First-principles data

| formula | case | method | remark | Rh 3d5/2 binding energy (referenced to the Fermi level, calibrated to one measured line) [eV] | E_B(Rh 3d5/2) − E_B(substrate Rh 3d5/2) [eV] |
|---|---|---|---|---|---|
| clean Rh(111) | surface Rh atom (bonded to 9 Rh, and to Si of the adsorbate; 0.1 Å above the adsorbate-free surface's top heavy atom; one of 3 alike) beside the adsorbed product of the step SiMe3* → SiMe2* + Me* (earlier: SiMe3(NMe2) dissociates at its bond to NMe2), coverage 1.01 per nm² | RPBE ΔSCF on r2SCAN+rVV10 geometries | its lab check passed, but had no case like this; the product may have lower forms | 306.94 | -0.28 |